Y2MgAu4Al3 (P-4m2) by r2SCAN → states at Fermi level with spin-orbit coupling 0.49 per eV per atom
GaV4S8 (F-43m, #216) by r2SCAN → absorption of a small sphere in water (400 to 700 nm) 10 μm²/μm³, absorption of a small sphere in water (700 to 1350 nm) 2.5 μm²/μm³
Ta4Nb3W (P4/mmm) by r2SCAN → volume 17.7 Å³/atom
La4Ni3Ag (Pmm2, #25) by r2SCAN → unscreened plasma energy of free electrons 3.59 eV, least unscreened plasma energy over polarisations 3.20 eV, lowest plasmon 11.34 eV, plasmonic quality −ε1/ε2 at 633 nm 0.04, sunlight absorbed by an opaque piece 42 %, daylight through a 10 nm film 24 %
SrNi2F8 (C2, #5) by r2SCAN+U → energy above hull 38 meV/atom, density 4.21 g/cm³
ordered CaPd2Ge0.5Si1.5 (P-4m2, #115) by r2SCAN → electrons per atom (filled shells, Si 3p) 3.0, band centre from the Fermi level (filled shells, Si 3p) -3.35 eV
La2PtSe (R-3m, #166) by r2SCAN+rVV10 → states at the Fermi level per eV per atom of its element (La 5d) 0.61, states at the Fermi level per eV per atom of its element (La 4f) 0.068, states at the Fermi level per eV per atom of its element (Pt 5d) 0.050, states at the Fermi level per eV per atom of its element (Se 4p) 0.061
Ca3ReO6 (P21/c) by r2SCAN → mean electron effective mass 2.20 m_e
PbAs2I8 (P-1, #2) by r2SCAN+rVV10 → nearest neighbours (As–I) 2.58 Å, nearest neighbours (Pb–I) 3.18 Å
Au3Bi2Sb (Cmcm) by r2SCAN+rVV10 → states at Fermi level with spin-orbit coupling 0.39 per eV per atom
Rb2KNpSe4 (P2/m), 237Np Mössbauer spectrum by r2SCAN+rVV10 → isomer shift against NpAl2 (Np) -10 mm/s
C14H17N3O5 (P-1, #2) by HSE06 → calculated least direct gap 3.87 eV, calculated band gap with spin-orbit coupling 3.85 eV
ordered Ge0.4375Si0.5625 (Pm, #6) by r2SCAN → distance to the next valence band 0.00 eV
RbCaCuH4 (P2_1/m, #11) by r2SCAN → elastic constant (C44) 10.6 GPa, elastic constant (C55) 5.7 GPa, elastic constant (C66) 19.0 GPa, elastic constant (C15) -5.1 GPa, elastic constant (C25) 0.4 GPa, elastic constant (C35) -6.8 GPa
Ni2PdTe6 (P-31m, #162) by r2SCAN+rVV10 (remark: metallic, and in good metals electrons carry most of the heat) → bulk over shear modulus 2.11, longitudinal sound speed 3.46 km/s, transverse sound speed 1.87 km/s, mean sound speed 2.08 km/s, Debye temperature 217 K, minimum lattice thermal conductivity 0.49 W/(m K)
Ca2CuScO3Se (P4/nmm) by r2SCAN → electrons per atom (filled shells, Cu 3d) 9.8, band centre from the valence band top (filled shells, Cu 3d) -2.04 eV, electrons per atom (filled shells, Sc 3d) 1.4, band centre from the valence band top (filled shells, Sc 3d) -4.38 eV, electrons per atom (filled shells, O 2p) 5.2, band centre from the valence band top (filled shells, O 2p) -3.77 eV
Ti3AuC (P2_1/m, #11) by r2SCAN → unscreened plasma energy of free electrons 2.46 eV, least unscreened plasma energy over polarisations 1.45 eV, lowest plasmon 14.70 eV, plasmonic quality −ε1/ε2 at 633 nm 0.04, sunlight absorbed by an opaque piece 43 %, daylight through a 10 nm film 25 %
Ca2PtSb (P21/m) by r2SCAN+rVV10 → unscreened plasma energy of free electrons 2.74 eV, least unscreened plasma energy over polarisations 1.38 eV, lowest plasmon 12.13 eV, sunlight absorbed by an opaque piece 56 %, daylight through a 10 nm film 30 %, width of hyperbolic range 0.37 eV
Sc4CuGaO (Cmcm, #63) by r2SCAN → mean Bader charge (Sc) 1.47 e, mean Bader charge (Cu) -2.16 e, mean Bader charge (Ga) -2.19 e, mean Bader charge (O) -1.53 e
Mg2Rh5GaSi2 (P4/mbm, #127) by r2SCAN → absorption of a small sphere in water (400 to 700 nm) 19 μm²/μm³, absorption of a small sphere in water (700 to 1350 nm) 5.5 μm²/μm³
RbInI2 (R-3m, #166) by r2SCAN+rVV10 → mean Bader charge (Rb) 0.81 e, mean Bader charge (In) 0.64 e, mean Bader charge (I) -0.73 e
K2PtCl4 (P4/mmm) by r2SCAN+rVV10 → mean Bader basin volume (K) 20.2 Å³, mean Bader basin volume (Pt) 23.6 Å³, mean Bader basin volume (Cl) 29.9 Å³
Y4RuRh (I4_1/amd, #141) by r2SCAN → interband ε2 (0.5 eV) 20, interband ε2 (0.75 eV) 30, interband ε2 (1 eV) 40, interband ε2 (1.25 eV) 40, interband ε2 (1.5 eV) 20, interband ε2 (2 eV) 11
NaBa3SbO6 (R-3c, #167) by r2SCAN → elastic constant (C11) 157 GPa, elastic constant (C12) 73.4 GPa, elastic constant (C13) 49.1 GPa, elastic constant (C33) 158 GPa, elastic constant (C44) 39.7 GPa, elastic constant (C14) -3.2 GPa